Simulation summary

At the r2SCAN meta-GGA level, rhombohedral intermetallic Mo3Pt2Cu3 (#155) shows an elastic modulus C33 of 359.7 GPa, an elastic modulus C44 of 52.27 GPa, a Poisson's ratio from the Hill-averaged bulk and shear moduli of 0.339, a longitudinal sound velocity v_l (polycrystalline) of 4.894 km/s, an aggregate shear-wave velocity V_S of 2.417 km/s and a θ_D^el of 331.6 K.

According to DFT (PBEsol), GaAl2P3 (P3m1) has an elastic modulus C33 of 169.7 GPa, an elastic modulus C44 of 42.39 GPa, a Poisson's ratio from the Hill-averaged bulk and shear moduli of 0.265, a Vickers hardness H_V from an empirical formula of 7.269 GPa, a longitudinal sound velocity v_l (polycrystalline) of 7.147 km/s and an aggregate shear-wave velocity V_S of 4.042 km/s.

According to HSE06 hybrid DFT, tetragonal Na4WO5 (sodium tungsten oxide) (#79) has an elastic modulus C33 of 40.42 GPa, an elastic modulus C44 of 40.82 GPa, a Poisson's ratio from the Hill-averaged bulk and shear moduli of 0.252, a longitudinal sound velocity v_l (polycrystalline) of 4.114 km/s, an aggregate shear-wave velocity V_S of 2.370 km/s and a θ_D^el of 335.2 K.

According to DFT (PBEsol), hexagonal Na3Ca3Sb2Bi (#189) (constrained to the Na3Sr3Sb2Bi lattice) has an elastic modulus C33 of 52.07 GPa, an elastic modulus C44 of 17.53 GPa, a Poisson's ratio from the Hill-averaged bulk and shear moduli of 0.179, a longitudinal sound velocity v_l (polycrystalline) of 3.476 km/s, an aggregate shear-wave velocity V_S of 2.173 km/s and a θ_D^el of 225.5 K.